DFT results

Q: What does revTPSS give for Mo<sub>2</sub>Ta<sub>4</sub>SiCN<sub>4</sub> in Imm2, No. 44?
A: The density of states within about 0.4 eV of the Fermi energy is 0.345 states/eV per atom.

Task: estimate the DFT (PBE) result for a neutral La-on-Fe antisite in LaFe4P12 in Im-3 (34-atom cell).
Answer: density of states within about 0.4 eV of the Fermi energy 0.149 states/eV per atom

Task: estimate the DFT (PBE) result for AuLi<sub>2</sub>P in P6<sub>3</sub>/mmc, No. 194.
Answer: density of states within about 0.4 eV of the Fermi energy 0.081 states/eV per atom

Q: What does DFT-LDA give for CoNiSi4 in P4/mmm?
A: The density of states within about 0.4 eV of the Fermi energy is 0.193 states/eV per atom.

Q: What does DFT (PBEsol) give for a sulfur substitutional on nitrogen in Ti<sub>3</sub>CN<sub>2</sub> in P-3m1, No. 164 (1 in 8)?
A: The density of states within about 0.4 eV of the Fermi energy is 0.376 states/eV per atom.

Q: What does DFT (PBE) give for a boron substitutional on nitrogen in rock-salt hafnium nitride (1 in 16)?
A: The density of states within about 0.4 eV of the Fermi energy is 0.299 states/eV per atom.

Q: What does DFT (PBE) give for W substituting for V (next to 6 N) in RuVCN in P3m1 (1 in 8) (remark: doubtful: the average over energy may be far from the value at the Fermi level itself, and can even change the other way)?
A: The density of states within about 0.4 eV of the Fermi energy is 0.596 states/eV per atom.

Q: What does r2SCAN meta-GGA give for AlMo<sub>2</sub>WN<sub>4</sub> in P1, No. 1?
A: The density of states within about 0.4 eV of the Fermi energy is 0.362 states/eV per atom.

Q: What does DFT-LDA give for a chlorine substitutional on sulfur (site 4 of 5) in Sn<sub>2</sub>Ti<sub>2</sub>S<sub>5</sub>Te<sub>3</sub> in Pm, No. 6 (20% Cl)?
A: The density of states within about 0.4 eV of the Fermi energy is 0.353 states/eV per atom.

Task: estimate the r2SCAN meta-GGA result for VTaN<sub>2</sub> in P3, No. 143.
Answer: density of states within about 0.4 eV of the Fermi energy 0.281 states/eV per atom

Q: What does r2SCAN+rVV10 give for Mn substituting for W in ThWB4 in Cmmm (1 in 4)?
A: The density of states within about 0.4 eV of the Fermi energy is 0.262 states/eV per atom, the electron spin polarization in an energy window around E<sub>F</sub> is 24.16 %, the cell spin magnetic moment is 3.146 μB and the maximum atom-resolved spin moment is 3.140 μB.

Task: estimate the AM05 result for Sn<sub>2</sub>Si<sub>3</sub>Ge<sub>3</sub>C<sub>2</sub> in P3m1, No. 156.
Answer: density of states within about 0.4 eV of the Fermi energy 0.198 states/eV per atom

Q: What does PBE+D3(BJ) give for a neutral Ta vacancy in Ta2PdS6 in C2/m (27-atom cell)?
A: The density of states within about 0.4 eV of the Fermi energy is 0.223 states/eV per atom.

Task: estimate the DFT (PBEsol) result for a boron substitutional on silicon (next to 1 Ge and 3 Si) in SnGeSi in P3m1, No. 156 (25% B).
Answer: density of states within about 0.4 eV of the Fermi energy 0.206 states/eV per atom

Q: What does vdW-DF-cx give for MnP-type platinum silicide?
A: The density of states within about 0.4 eV of the Fermi energy is 0.255 states/eV per atom.

Task: estimate the SCAN result for ordered Ta<sub>0.5</sub>Nb<sub>0.5</sub>Co<sub>2</sub> in P-3m1, No. 164.
Answer: density of states within about 0.4 eV of the Fermi energy 1.290 states/eV per atom, electron spin polarization in an energy window around E<sub>F</sub> -14.77 % and maximum atom-resolved spin moment 1.647 μB

Task: estimate the r2SCAN meta-GGA result for Ga substituting for Si (site 4 of 4) in SnSi4C3Ge2 in P3m1 (25% Ga).
Answer: density of states within about 0.4 eV of the Fermi energy 0.134 states/eV per atom

Task: estimate the DFT (PBE) result for GaTa<sub>6</sub>Ge in Pm-3, No. 200.
Answer: density of states within about 0.4 eV of the Fermi energy 1.072 states/eV per atom and mixing enthalpy with respect to Pm-3n Ta<sub>3</sub>Ge and Pm-3n Ta<sub>3</sub>Ga 1.627 meV atom⁻¹

Task: estimate the PBE+D3 result for Sn<sub>2</sub>Ag<sub>3</sub>Au<sub>3</sub> in Amm2, No. 38.
Answer: density of states within about 0.4 eV of the Fermi energy 0.309 states/eV per atom

Q: What does DFT (PBEsol) give for a silicon substitutional on indium in InHg in R-3m, No. 166 (under +2.4% of biaxial strain in the (0001) plane, 4% Si)?
A: The density of states within about 0.4 eV of the Fermi energy is 0.399 states/eV per atom.

Q: What does optB86b-vdW give for As substituting for S (site 3 of 4) in Sn2S2SeTe in P3m1 (1 in 12)?
A: The density of states within about 0.4 eV of the Fermi energy is 0.271 states/eV per atom.

Q: What does DFT (PBEsol) give for Pd<sub>5</sub>Sr in P6/mmm, No. 191?
A: The density of states within about 0.4 eV of the Fermi energy is 0.843 states/eV per atom.

Q: What does DFT (PBE) give for a neutral vacant cobalt site in Al<sub>5</sub>NiCo<sub>4</sub> in P4/m, No. 83 (30-atom cell)?
A: The density of states within about 0.4 eV of the Fermi energy is 0.504 states/eV per atom, the electron spin polarization in an energy window around E<sub>F</sub> is 4.31 %, the cell spin magnetic moment is 0.832 μB and the maximum atom-resolved spin moment is 0.125 μB.

Task: estimate the PBE+D3(BJ) result for Al substituting for V in MoVS4 in P-3m1 (25% Al).
Answer: density of states within about 0.4 eV of the Fermi energy 0.276 states/eV per atom, electron spin polarization in an energy window around E<sub>F</sub> -15.22 %, cell spin magnetic moment 2.389 μB and maximum atom-resolved spin moment 0.768 μB